Compound & Case & Theory & Remark & Gibbs free energy of reaction at 25 °C with the byproduct released to the gas phase and each gas at 1 bar [eV] & Gibbs free energy of reaction at 400 °C with the byproduct released to the gas phase and each gas at 1 bar [eV] & Gibbs free energy of reaction at 900 °C with the byproduct released to the gas phase and each gas at 1 bar [eV] \\
\hline
porous OSG low-k dielectric (SiCOH) with Si:CH3 = 3:2 (represented by Si$_{27}$C$_{18}$O$_{45}$H$_{54}$) & reaction Si-CH3 + NH3 → Si-NH2 + CH4 of one molecule with one Si-CH3 bond, at one 1.84 Å bond picked as typical, with the attacked Si bonded to 3 O and 1 C, and the leaving C to 3 H and 1 Si at angles of 109°, 111° and 112° to the bond & r²SCAN+rVV10 & this method missed its lab check on reaction energies; the glass is a bond-switching model & -0.66 & -0.64 & -0.60 \\